We ran r2SCAN on wurtzite zinc monoxide (uniaxially strained by +0.5% along [1-100]) and found that its lattice parameter a is 3.245 Å, its lattice parameter c is 5.204 Å, its density ρ is 5.714 g cm⁻³, its mean nearest-neighbor separation is 1.971 Å, its shortest Zn–X distance (X in the first shell) is 1.971 Å and its longest Zn bond length in the first coordination shell is 1.979 Å. When unstrained ZnO (hexagonal, P63mc) is measured, the density is 5606 kg/m³, or 5.606 g/cm³ (293 K). When unstrained ZnO (wurtzite, P63mc) is measured, a = 3.249, c = 5.207 Å (300 K). When Ge2S3SeSn2 in R3m, no. 160 is calculated with MS-PBEl (remark: doubtful), the hole effective mass (harmonic mean over directions) is 0.379 m_e. When CdSeTe2Zn2 in I-4m2, no. 119 is calculated with LAK, the electron effective mass is 0.12 m_e. When N2Ti3Zr in Amm2, no. 38 is calculated with vdW-DF, the electronic DOS in a window of about ±0.4 eV centered on the Fermi energy is 0.586 states/eV per atom and the ΔE_mix vs. Pnnm Zr2N and Pnnm Ti2N is 32.88 meV/atom. We ran PBEsol on AlGaSrZn2 in Imm2, no. 44 and found that its electronic DOS in a window of about ±0.2 eV centered on the Fermi energy is 0.338 states/eV per atom, its shear modulus (VRH average) is 40.36 GPa, its E_VRH is 99.49 GPa, its polarization-averaged intraband plasma energy is 5.651 eV, its direction-averaged resistivity scaling figure of merit (ρ0λ) is 13.47 10⁻¹⁶ Ω m² and its Poisson's ratio from the Hill-averaged bulk and shear moduli is 0.233. When B2KO6Sb in R-3, no. 148 is calculated with PBEsol, the c33 is 56.21 GPa, the c44 is 19.60 GPa, the Poisson's ratio from the Hill-averaged bulk and shear moduli is 0.252, the longitudinal acoustic velocity (polycrystalline average) is 5.447 km/s, the polycrystalline shear wave velocity is 3.139 km/s and the elastic Debye temperature θD is 445.6 K. When N4NbTiZr2 in P3m1, no. 156 is calculated with WC, the electronic DOS in a window of about ±0.2 eV centered on the Fermi energy is 0.417 states/eV per atom. We ran r2SCAN on Sn7Ge9 in P3m1 and found that its volume per atom is 28.1 Å³/atom. We ran PBEsol on In5Ir4Mg3 in P-43m, no. 215 and found that its electronic DOS in a window of about ±0.4 eV centered on the Fermi energy is 0.397 states/eV per atom. When GeIr in P213, no. 198 is calculated with MACE-MPA-0 (machine-learned potential) (remark: without LO-TO splitting), the ω_max(Γ) is 194 cm-1. We ran r2SCAN on Ag2CaSn3 in P6/mmm, no. 191 (in the BaAg2Sn3 lattice) and found that its electronic DOS in a window of about ±0.2 eV centered on the Fermi energy is 0.389 states/eV per atom. When Al7As5P2 in R3m, no. 160 is calculated with r2SCAN (remark: without LO-TO splitting), the ω_max(Γ) is 459 cm-1. We ran HSE12s on zinc-blende ZnSe in F-43m (+1% uniaxial strain along [110]) and found that its computed lowest direct band-gap energy E_dir is 2.581 eV. As measured, unstrained ZnSe (F-43m) has a band gap of 2.69 eV (bulk, UV-Vis absorption). When InN4ScY2 in Cmmm, no. 65 (-2.4% isotropic strain within the (001) plane) is calculated with PBE0, the computed lowest direct band-gap energy E_dir is 2.515 eV. We ran PET-OMat-S+D3(BJ) (machine-learned potential) on Na2LiTaS4 in P-42m and found that its bulk elastic modulus is 11 GPa. We ran LDA on AsB2P in P-4m2, no. 115 (P = 12 GPa) (remark: doubtful) and found that its low-frequency dielectric constant is 9.7.